optB88-vdW//rev-vdW-DF2 gives splitting of chemisorbed Mo(C6H6) into a molybdenum adatom and adsorbed C6H6 on Mo(321) (remark: the same calculation in rev-vdW-DF2 missed its lab check; an adsorbate's ring lies on the surface, and has nearly left its metal) an activation energy from the adsorbed reactant of 0.36 eV.
RPBE//rev-vdW-DF2 predicts that the dissociative step H2* → 2 H* on the Rh(211) slab precovered to 2.2 hfac nm⁻² (1.78 nm² cell, hfac: hexafluoroacetylacetonate) (remark: it may split as it lands; the search may have missed a lower arrangement of the layer; the reactant is unbound in this method, so this means little) has an activation energy from the adsorbed reactant of 0.03 eV.
optB88-vdW//rev-vdW-DF2 predicts that the reaction Hf(NH3)Cp2* → Hf(NH3)(Cp)* + (Cp)* on Hf/N-terminated HfN(100) (remark: the same calculation in rev-vdW-DF2 missed its lab check; the barrier may be far too high, as the path may not begin at the reactant's lowest pose) has an activation energy from the adsorbed reactant of 0.56 eV.
RPBE//rev-vdW-DF2 gives Ir(hfac)(CO)2* → Ir(CO)2* + hfac* on the Ir(100) surface (hfac: hexafluoroacetylacetonate) (remark: the barrier may be too low, as DFT didn't follow the whole path; it probably has a faster way to split) an activation energy from the adsorbed reactant of 0.83 eV and a transition-state energy referenced to the vapor-phase reactant of -0.13 eV.
optB88-vdW//rev-vdW-DF2 predicts that the surface step Al(C2H5)3Cl* → Al(C2H5)2Cl* + C2H5* on aluminum/copper-terminated θ-CuAl2(101) (remark: the same calculation in rev-vdW-DF2 missed its lab check; an earlier saddle may be higher; only an estimate, as no saddle converged) has an activation energy from the adsorbed reactant of 0.16 eV.
r2SCAN+rVV10//rev-vdW-DF2 predicts that the reaction CHCHCCHCCHCH* → CHCHCCHC* + C2H2* on Al/Cu-terminated η2-CuAl(001) (axes b < c < a) (remark: the same calculation in rev-vdW-DF2 missed its lab check) has an activation energy from the adsorbed reactant of 2.05 eV.
optB88-vdW//rev-vdW-DF2 gives *CH3CH2CH2 → *CH3CHCH2 + *H on Mo5Si3(110) (Si-terminated) (remark: the same calculation in rev-vdW-DF2 missed its lab check) an activation energy from the adsorbed reactant of 1.16 eV.
rev-vdW-DF2 gives the reaction Al(C2H5)2(Cp)* → Al(C2H5)2* + (Cp)* on Al-terminated D023-ZrAl3(110) (remark: this method missed its lab check; a reactant or product has no intact minimum) an activation energy from the adsorbed reactant of 0.51 eV and a transition-state energy referenced to the vapor-phase reactant of -0.94 eV.
rev-vdW-DF2 gives the reaction SiH2F* → SiHF* + H* on Ni/Si-terminated NiSi(010) (axes b < a < c) (remark: this method missed its lab check; a bond is so stretched that an adsorbate may be little more than its pieces; the saddle has no imaginary mode on a rigid slab; the barrier may be too low, as DFT didn't follow the whole path) an activation energy from the adsorbed reactant of 0.17 eV.
rev-vdW-DF2 gives the reaction Ru(acac)2(CO)2* → Ru(CH3C(O)CC(CH3)O)(acac)(CO)2* + H* on Al-terminated RuAl(100) precovered with 2.5 CH3 per nm² (1.61 nm² cell, acac: acetylacetonate) (remark: this method missed its lab check on clean surfaces' barriers; the barrier may be far too high, as the path may not begin at the reactant's lowest pose) an activation energy from the adsorbed reactant of 1.46 eV.
rev-vdW-DF2 predicts that the surface reaction W(CO)4_ads → W(CO)3_ads + CO_ads over W(110) (remark: this method missed its lab check; a ligand is bound by another atom than usual) has an activation energy from the adsorbed reactant of 0.94 eV.
optB88-vdW//rev-vdW-DF2 predicts that the reaction C2H2* → 2 CH* on Si/Ti-terminated C54-TiSi2(131) (axes a < b < c) (remark: the same calculation in rev-vdW-DF2 missed its lab check) has an activation energy from the adsorbed reactant of 1.13 eV and a transition-state energy referenced to the vapor-phase reactant of -1.71 eV.
optB88-vdW//rev-vdW-DF2 predicts that the reaction Ru(dmpd)2* → Ru(dmpd)* + dmpd* on Ru(0001) (dmpd: 2,4-dimethylpentadienyl) (remark: the same calculation in rev-vdW-DF2 missed its lab check; the path may rise further; only an estimate, as no saddle converged) has an activation energy from the adsorbed reactant of 0.31 eV and a transition-state energy referenced to the vapor-phase reactant of -1.10 eV.
optB88-vdW//rev-vdW-DF2 predicts that the AlH(CH3)2* → Al(CH3)2* + H* step on Al/Ni-terminated NiAl(110) carrying 2.4 preadsorbed acetylacetonate (acac) ligands per nm² (1.64 nm² cell, acac: acetylacetonate) (remark: the same calculation in rev-vdW-DF2 missed its lab check on clean surfaces' barriers; an adsorbed state may be short-lived) has an activation energy from the adsorbed reactant of 0.04 eV.
rev-vdW-DF2 gives the reaction Co(acac)3* → Co(acac)2* + acac* on Si-terminated CoSi2(111) precovered with 6.1 H per nm² (1.49 nm² cell, acac: acetylacetonate) (remark: this method missed its lab check on clean surfaces' barriers; DFT didn't follow the whole path) an activation energy from the adsorbed reactant of 0.90 eV and a transition-state energy referenced to the vapor-phase reactant of 0.19 eV.
rev-vdW-DF2 predicts that SiHCl3* → SiCl3* + H* on the Si-terminated NiSi2(111) surface with 1.7 PF3/nm² preadsorbed (1.15 nm² cell) (remark: this method missed its lab check on clean surfaces' barriers) has an activation energy from the adsorbed reactant of 0.40 eV, a transition-state energy referenced to the vapor-phase reactant of -0.04 eV and a TS energy shift, covered minus clean surface, gas-referenced of -0.16 eV.
RPBE//rev-vdW-DF2 gives detachment of the CH2CH2CHCHCH2CHCHCH ring from Pt(cyclo[CH2CH2CHCHCH2CHCHCH])(CH3)2* on Pt(111), with the ring and Pt(CH3)2 both remaining adsorbed (remark: an adsorbate's ring lies on the surface, and has nearly left its metal) an activation energy from the adsorbed reactant of 0.52 eV.
optB88-vdW//rev-vdW-DF2 gives the reaction Pt(CH3)3(Cp)* → Pt(CH3)3* + (Cp)* on Si-terminated PtSi(011) (axes b < a < c) precovered with 3.8 N(CH3)2 per nm² (1.58 nm² cell) (remark: the same calculation in rev-vdW-DF2 missed its lab check on clean surfaces' barriers; DFT didn't follow the whole path) an activation energy from the adsorbed reactant of 1.23 eV and a transition-state energy referenced to the vapor-phase reactant of 0.51 eV.
optB88-vdW//rev-vdW-DF2 gives the elementary step Rh(C2H4)2* → Rh(C2H4)* + C2H4* over the Al/Rh termination of RhAl(110) after deposition of 11.9 Al atoms per nm² (1.01 nm² cell) (remark: the same calculation in rev-vdW-DF2 missed its lab check on clean surfaces' barriers) an activation energy from the adsorbed reactant of 0.52 eV and a reverse barrier height, Eb,rev, from products at infinite separation on the surface of 1.28 eV.
rev-vdW-DF2 gives Si3H8* dissociation to SiH3SiH2* and SiH3* on Si-precovered, Si-terminated TaSi2(10-12) (11.8 added atoms/nm²) (1.53 nm² cell) (remark: this method missed its lab check on clean surfaces' barriers) an activation energy from the adsorbed reactant of 0.97 eV, a reverse barrier height, Eb,rev, from products at infinite separation on the surface of 2.26 eV and a transition-state energy referenced to the vapor-phase reactant of 0.31 eV.